When V_O with added N near the a-HfO2/a-SiO2 interface (within non-crystalline HfO2, 2.0 Å from interface no. 1) is calculated with HSE (remark: one site in one model; the defect moves or rebonds away from this site; a lower structure may be missing; not checked against measurements), the passivation energy with respect to molecular N2 for E_F at midgap of amorphous HfO2 (exothermic < 0) is -0.20 eV and the DFT reaction energy of NH3 passivation with 3/2 H2 by-product, E_F at mid-gap in amorphous HfO2 (negative values exothermic) is 0.92 eV.
We ran HSE06+D3(BJ) on an O vacancy with added N near the interface of amorphous SiO2 on monolayer MoS2 (1.8 Å into the amorphous SiO2 from interface 1) (remark: one site in one model; not checked against measurements) and found that its passivation energy with atoms taken from or released to N2 molecules, E_F at mid-gap of 1L MoS2 (negative exothermic) is -0.59 eV and its passivation reaction energy (negative if exothermic) from NH3, releasing 3/2 H2 (Fermi level at mid-gap of monolayer MoS2) is 0.53 eV.
We ran HSE on an As vacancy plus N close to the interface between Al2O3 and the cation-terminated (001) face of In0.5Ga0.5As (2.0 Å inside In0.5Ga0.5As from interface 1, the cation-terminated top In0.5Ga0.5As (001) surface capped by Al2O3) (remark: one site in one model; includes a wider rearrangement of the stack; not checked against measurements) and found that its final-minus-initial energy of the passivation reaction, exchanging atoms with molecular N2, at E_F = E_v + E_g/2 of In0.5Ga0.5As is -0.01 eV and its reaction energy for defect + NH3 → passivated defect + 3/2 H2 (negative if exothermic), Fermi level at midgap of In0.5Ga0.5As is 1.10 eV.